crystal & symmetry & functional & result \\
\hline
CsRbSc2O4 & P-6m2, #187 & MACE-MPA-0 (machine-learned potential) & VRH shear modulus G 52.46 GPa; modulus of elasticity (Hill average) 133.0 GPa; single-crystal elastic constant C11 207.9 GPa; single-crystal elastic constant C12 67.99 GPa; single-crystal elastic constant C13 36.49 GPa; single-crystal elastic constant C33 169.8 GPa \\
Ni4HgSb & C2/m & MACE-MPA-0 (machine-learned potential) & VRH shear modulus G 24.35 GPa; modulus of elasticity (Hill average) 68.85 GPa; ν_VRH 0.414; polycrystalline longitudinal sound velocity 3.888 km s⁻¹; vt (polycrystal) 1.491 km s⁻¹; Debye characteristic temperature from elastic data 208.5 K \\